bimetallic Cu/Ir(111) surface subjected to +2% strain at a temperature of 0 °C
functional: our DFT code (PBE)
center of the d band: -2.25 eV
energy of the most favorable exchange with the second layer: 0.82 eV
metal–adsorbate stretching frequency of CO adsorbed atop: 420 cm⁻¹
fractional coverage of CO: 0.51 ML

Ag₃Pd/Ag(111) slab strained by −1% and held at 170 °C
functional: VASP (RPBE)
center of the d band: -3.70 eV
energy of the most favorable exchange with the second layer: -0.27 eV
energy of adsorption of CO on the surface: -0.908 eV
metal–adsorbate stretching frequency of CO adsorbed atop: 406 cm⁻¹
fractional coverage of CO: 0.009 ML

Ni3Ag/Ni(111), 0 °C
functional: our DFT code (PBE)
center of the d band: -1.45 eV
energy of the most favorable exchange with the second layer: 1.22 eV
energy of adsorption of CO on the surface: -1.78 eV
C–O stretching mode of atop-bound CO: 2003 cm⁻¹

+2% strained Au₃Pd/Pd/Ag(111) surface at 150 °C
functional: our DFT code (PBE)
center of the d band: -2.86 eV
energy of the most favorable exchange with the second layer: 0.18 eV
energy of adsorption of CO on the surface: -1.52 eV
metal–adsorbate stretching frequency of CO adsorbed atop: 444 cm⁻¹
C–O stretching mode of atop-bound CO: 2059 cm⁻¹

Rh overlayer on Ni/Ru(0001) (−2% applied strain, 190 °C)
functional: RPBE
center of the d band: -1.78 eV
energy of the most favorable exchange with the second layer: -0.10 eV
energy of adsorption of CO on the surface: -1.54 eV

palladium (111) held at 200 °C
functional: RPBE
center of the d band: -1.72 eV
energy of the most favorable exchange with the second layer: 0.00 eV

Pt/Rh/Ir(111) surface (T = 110 °C)
functional: VASP (RPBE)
center of the d band: -2.33 eV
energy of the most favorable exchange with the second layer: 0.41 eV
metal–adsorbate stretching frequency of CO adsorbed atop: 475 cm⁻¹
adsorbate desorption temperature: 283 K
fractional coverage of CO: 0.23 ML

Pt(111) surface under −2% strain
functional: RPBE
center of the d band: -2.21 eV
energy of the most favorable exchange with the second layer: 0.00 eV
deviation of OH above the scaling line: 0.21 eV

Au₃Pd/Ir(111) slab strained by +0.8% and held at 90 °C
functional: VASP (RPBE)
center of the d band: -3.32 eV
energy of the most favorable exchange with the second layer: 0.83 eV
metal–adsorbate stretching frequency of CO adsorbed atop: 406 cm⁻¹
fractional coverage of CO: 0.010 ML

Pt/Ru(0001) at −2% strain, 285 °C
functional: RPBE
center of the d band: -2.65 eV
energy of the most favorable exchange with the second layer: 1.01 eV
energy of adsorption of CO on the surface: -0.662 eV

Au/Ir(111) under +1% strain
functional: RPBE
center of the d band: -3.69 eV
energy of the most favorable exchange with the second layer: 1.53 eV
electrode potential for dissolution: 1.60 V

bimetallic Rh/Ir(111) surface subjected to −2% strain at a temperature of 180 °C
functional: RPBE
center of the d band: -1.94 eV
energy of the most favorable exchange with the second layer: 0.03 eV
energy of adsorption of CO on the surface: -1.57 eV

slab of platinum on rhodium on ruthenium (0001) subjected to −0.3 percent strain
functional: RPBE
center of the d band: -2.45 eV
energy of the most favorable exchange with the second layer: 0.57 eV
deviation of OH above the scaling line: 0.25 eV

+1.2% strained Pt₃Sn/Re/Pd(111) surface at 150 °C
functional: VASP (RPBE)
center of the d band: -2.65 eV
energy of the most favorable exchange with the second layer: 0.40 eV
energy of adsorption of CO on the surface: -0.839 eV
metal–adsorbate stretching frequency of CO adsorbed atop: 429 cm⁻¹
C–O stretching mode of atop-bound CO: 2053 cm⁻¹

Ir(111)
functional: RPBE
center of the d band: -2.18 eV
energy of the most favorable exchange with the second layer: 0.00 eV
deviation of OH above the scaling line: 0.18 eV

bimetallic Pt/Re(0001) surface subjected to +0.5% strain at a temperature of 400 °C
functional: our DFT code (PBE)
center of the d band: -2.81 eV
energy of the most favorable exchange with the second layer: 0.15 eV
energy of adsorption of CO on the surface: -1.33 eV
metal–adsorbate stretching frequency of CO adsorbed atop: 451 cm⁻¹
C–O stretching mode of atop-bound CO: 2056 cm⁻¹